Task: estimate the DFT (LDA) result for Hg3PbF8 (Pm-3m) (remark: doubtful: the cell and its end members may not have kept one structure).
Answer: alloy formation enthalpy from the Fm-3m parent compounds PbF2 and HgF2 -11.83 meV per atom